Computed values

Calculations on Sc3Ag3MnSe8 in R-3m with GGA-PBEsol yield a volume of 22 Å³ per atom.
With TASK, we obtain for MoNbSeTe3 in P-6m2, #187 a calculated band gap of 0.0 eV.
Calculations on Fe6InTa in P4/mmm, #123 with PET-OMat-S (machine-learned potential) yield a formation energy of 0.1 eV per atom.
With HSE, we obtain for AgGe3Sr in I4mm, #107 a lowest optical phonon at the zone centre (negative if imaginary) of 70.02 cm⁻¹.
With MACE-MPA-0+D3(BJ) (machine-learned potential), we obtain for Li2In2SiS6 in Cc a bulk modulus of 35 GPa.
Calculations on Hf2AlN in R-3m with MACE-MPA-0 (machine-learned potential) yield a formation energy of -1.1 eV per atom.
Calculations on Au2HgS3SeSi in Cm, #8 (cell parameters taken from Ag2HgSiS3Se) with DFT-LDA yield a calculated smallest direct gap of 0.300 eV.
Calculations on CdSeTe2Zn2 in P3m1, #156 with PET-OMAD-S (machine-learned potential) yield an elastic constant C44 of 17.99 GPa, a Poisson's ratio (Hill average) of 0.320, a longitudinal speed of sound in a polycrystal of 3.595 km/s, a transverse speed of sound in a polycrystal of 1.850 km/s and an elastic Debye temperature of 202.9 K.
With SevenNet-l3i5 (machine-learned potential), we obtain for Sn4C2TeSe in P-6m2 (remark: doubtful: it relaxed to a cell whose proportions differ from the given one's by over 8%) a formation energy of 0.6 eV per atom.
Calculations on C6H9N3S2 in P2_1, #4 (under biaxial strain of -3% in the (001) plane) with DD-r2SCANH yield a calculated band gap of 3.9 eV.
Calculations on AlNb2Pt4Ti in R-3m, #166 (cell parameters taken from TiNb2Ru4Al) with r²SCAN yield a density of states within about 0.2 eV of the Fermi level of 0.694 states/eV per atom, an elastic constant C11 of 426.9 GPa, an elastic constant C12 of 322.9 GPa, an elastic constant C13 of 179.0 GPa, an elastic constant C33 of 493.0 GPa and an elastic constant C44 of 51.11 GPa.
Calculations on monoclinic benzene (C6H6) in P2_1/c, #14 (+3% biaxial strain in (001), no Poisson relaxation) with PBEsol+D3(BJ) yield a calculated smallest direct gap of 4.444 eV.